{"compound": "Ga6Al2P7Sb", "space_group": "P1", "system": "neutral P vacancy (V_{P}) (site 5 of 7), 32-atom host supercell, chemical potentials taken from the elemental phases", "method": "rev-vdW-DF2", "remark": "doubtful: it includes the strain energy of another functional's geometry", "defect formation energy [eV]": 3.04}
{"compound": "In5AlP5Sb", "space_group": "P3m1", "system": "neutral Al vacancy (V_{Al}), 48-atom host supercell, chemical potentials taken from the elemental phases", "method": "r²SCAN+D3(BJ)-ATM", "defect formation energy [eV]": 4.10}
{"compound": "Cd6SSe3Te2", "space_group": "Pm", "system": "neutral Se on the Te site (Se_{Te}) (site 1 of 2), 24-atom host supercell, chemical potentials taken from the elemental phases", "method": "HSE06 hybrid DFT", "remark": "doubtful: it includes the strain energy of another functional's geometry", "defect formation energy [eV]": -0.43}
{"compound": "HfZrPtTe6", "space_group": "P3m1", "system": "neutral Zr vacancy (V_{Zr}), 36-atom host supercell, chemical potentials taken from the elemental phases", "method": "MS0", "remark": "doubtful: it includes the strain energy of another functional's geometry", "defect formation energy [eV]": 4.45}